Simulation summary

In experiments on Sc2Se3 (Fddd), the band gap is 2.13 eV. According to HSE06 hybrid DFT, orthorhombic Sc2Se3 in Immm has a theoretical lowest direct band-gap energy E_dir of 2.187 eV. At the r2SCAN meta-GGA level, monoclinic Na3TaSe3S in Cm shows a heat of formation of -1.2 eV atom⁻¹. According to r2SCAN meta-GGA, Rb2WOCl5 in I4mm has a unit-cell parameter a of 6.981 angstrom, a lattice parameter c of 9.995 angstrom, a ρ_calc of 3.736 g/cm³ and an average nearest-neighbour interatomic distance of 2.501 angstrom. At the RS-DDH level, Cd3HgSe4 in P3m1 shows a theoretical band gap Eg of 0.9 eV.